{"compound": "In-Ga-O in the amorphous phase (In:Ga at. ratio 1:2)", "system": "O vacancy holding one H (charge 0; as H on metal; the missing O was bonded to 3 Ga; nearest metals Ga at 1.6 Å, Ga at 1.9 Å, Ga at 2.3 Å, In at 3.3 Å and In at 3.7 Å)", "method": "LAK on r²SCAN geometries", "remark": "not checked against measurements; a learned potential made the glass; it may ionize in a larger cell; this form is never the stable one in HSE06", "standard deviation of the whole ESR pattern from In, Ga and H hyperfine splittings [mT]": 80.2, "standard deviation of the whole ESR pattern from In, Ga and H hyperfine splittings (without the nucleus that adds most) [mT]": 30.2, "participation ratio of the spin (as a share of a cell of about 180 atoms)": 0.041}
{"compound": "Ga-Zn-O in the amorphous phase (Ga:Zn at. ratio 1:1)", "system": "O vacancy holding one H (charge 0; with one electron trapped on metals)", "method": "r²SCAN", "remark": "not checked against measurements; a learned potential made the glass; such forms are almost never the stable ones; some sites may ionize in a larger cell; some sites aren't minima in HSE06", "standard deviation of the whole ESR pattern from In, Ga and H hyperfine splittings (mean over 33 sites) [mT]": 71.1, "standard deviation of the whole ESR pattern from In, Ga and H hyperfine splittings (lowest of 33 sites) [mT]": 2.2, "standard deviation of the whole ESR pattern from In, Ga and H hyperfine splittings (highest of 33 sites) [mT]": 170.2, "scatter (1σ) of the standard deviation of the whole ESR pattern from In, Ga and H hyperfine splittings (over 33 sites) [mT]": 48.8}
{"compound": "a-In–Ga–Zn–O with cation ratio In:Ga:Zn = 3:2:1", "system": "O vacancy holding one H (charge 0; with one electron trapped on metals)", "method": "HSE06 on r²SCAN geometries", "remark": "not checked against measurements; a learned potential made the glass; such forms are almost never the stable ones; most sites may ionize in a larger cell; some sites have a separate and much higher structure than the next lower charge's", "standard deviation of the whole ESR pattern from In, Ga and H hyperfine splittings (mean over 14 sites) [mT]": 248.2, "standard deviation of the whole ESR pattern from In, Ga and H hyperfine splittings (lowest of 14 sites) [mT]": 68.2, "standard deviation of the whole ESR pattern from In, Ga and H hyperfine splittings (highest of 14 sites) [mT]": 549.5, "scatter (1σ) of the standard deviation of the whole ESR pattern from In, Ga and H hyperfine splittings (over 14 sites) [mT]": 161.5}
{"compound": "In-Zn-O in the amorphous phase (In:Zn at. ratio 1:1)", "system": "O vacancy holding one H (charge 0; as H on metal; the missing O was bonded to 1 In and 2 Zn; nearest metals Zn at 1.6 Å, In at 2.1 Å, Zn at 2.3 Å, In at 2.9 Å and Zn at 3.4 Å)", "method": "LAK on r²SCAN geometries", "remark": "not checked against measurements; a learned potential made the glass; this form is never the stable one in HSE06", "standard deviation of the whole ESR pattern from In, Ga and H hyperfine splittings [mT]": 292.6, "standard deviation of the whole ESR pattern from In, Ga and H hyperfine splittings (without the nucleus that adds most) [mT]": 20.6, "participation ratio of the spin (as a share of a cell of about 160 atoms)": 0.050}
{"compound": "reduced-density amorphous InGaZnO4 (ρ = 5.24 g cm⁻³)", "system": "O vacancy holding one H (charge 0; as H on metal; the missing O was bonded to 2 Ga and 1 Zn; nearest metals Zn at 1.8 Å, Ga at 2.0 Å, Ga at 2.8 Å, Ga at 3.7 Å and Ga at 4.0 Å)", "method": "HSE06 on r²SCAN geometries", "remark": "not checked against measurements; a learned potential made the glass; this form is never the stable one in HSE06", "standard deviation of the whole ESR pattern from In, Ga and H hyperfine splittings [mT]": 701.6, "standard deviation of the whole ESR pattern from In, Ga and H hyperfine splittings (without the nucleus that adds most) [mT]": 12.6, "participation ratio of the spin (as a share of a cell of about 170 atoms)": 0.019}